Simulation summary

| formula | symmetry | system | method | cleaving energy [J/m^2] |
|---|---|---|---|---|
| ZrSeS2 | No. 6 | atomically thin sheet, layer count 1 | rev-vdW-DF2 | 0.3 |